2H-MoTe2 [P6_3/mmc], Zn_i by DD-RSH-CAM (remark: a further charge may be stable; a lower state may be missing; this method missed its lab check) → q_max (stable charge states) 2 e, lowest stable net charge 0.00 e
rhombohedral BaTiO3, Ga_Ba by DD-RSH-CAM (remark: this method missed its lab check) → q_max (stable charge states) 1 e, lowest stable net charge -1 e
4H-SiC [P6_3mc], Ca_C, site 2b, first coordination shell 4 × Si, average site–Si distance 1.88 Å by r²SCAN with HSE06 band edges (remark: a further charge may be stable) → q_max (stable charge states) 4 e
monoclinic HfO2, P_i by hybrid DFT (HSE06) (remark: a lower state may be missing; this method missed its lab check) → q_max (stable charge states) 5 e, lowest stable net charge -3 e
orthorhombic Si2ON2 [Cmc2_1], Zn_Si by DD-RSH-CAM (remark: the carriers may be the host's own; a charge may not be stable) → q_max (stable charge states) 4 e
Ta3N5 [Cmcm], Hf on Ta's site, on the 4c site with 6 N neighbours at a mean 2.08 Å by hybrid DFT (HSE06) → q_max (stable charge states) 3 e, lowest stable net charge -1 e
bixbyite Y2O3, P_i by hybrid DFT (HSE06) (remark: a lower state may be missing; this method missed its lab check) → q_max (stable charge states) 5 e, lowest stable net charge -3 e
cadmoselite (CdSe), Ru_i by hybrid DFT (HSE06) (remark: a lower state may be missing; a further charge may be stable; this method missed its lab check) → q_max (stable charge states) 2 e, lowest stable net charge 0.00 e
InP, Co_i by r²SCAN+rVV10 with HSE06 band edges (remark: a lower state may be missing; a charge may not be stable; a further charge may be stable) → q_max (stable charge states) 2 e
β-Si3N4, Pt_i by hybrid DFT (HSE06) (remark: a lower state may be missing; a further charge may be stable; this method missed its lab check) → q_max (stable charge states) 2 e, lowest stable net charge -2 e
zinc-blende GeSi [F-43m], Fe on Si's site by r²SCAN with HSE06 band edges (remark: a further charge may be stable; this method missed its lab check) → q_max (stable charge states) 0.00 e
cubic BN, Cu on B's site by DD-RSH-CAM (remark: this method missed its lab check) → q_max (stable charge states) 1 e, lowest stable net charge -2 e
AlSb, F_Sb by r²SCAN+rVV10 with HSE06 band edges (remark: a further charge may be stable) → q_max (stable charge states) 2 e, lowest stable net charge -2 e
α-Al2O3 [R-3c], Ge on Al's site by DD-RSH-CAM (remark: a further charge may be stable; this method missed its lab check) → q_max (stable charge states) 1 e, lowest stable net charge -3 e
InAs, Co_In by DD-RSH-CAM (remark: a further charge may be stable; this method missed its lab check) → q_max (stable charge states) 0.00 e, lowest stable net charge -1 e
CdI2-type HfS2, F_i by DD-RSH-CAM (remark: a lower state may be missing; this method missed its lab check) → q_max (stable charge states) 1 e, lowest stable net charge -1 e